Simulation summary

According to LAK, RuBiO3 in R3c, rhombohedral (remark: doubtful: it relaxed to a cell whose proportions differ from the given one's by over 8%) has a density of states within about 0.2 eV of the Fermi level of 0.689 states/eV per atom.

According to rev-vdW-DF2, WMo3Se8 in Pmm2 (+2.25% uniaxial strain along [100]) has a lattice constant a of 3.377 Å, a lattice constant b of 12.98 Å, a lattice constant c of 5.692 Å, a density of 7.342 g/cm³, a mean distance to the nearest neighbour of 2.535 Å and a shortest distance from Mo to its first shell of neighbours of 2.534 Å.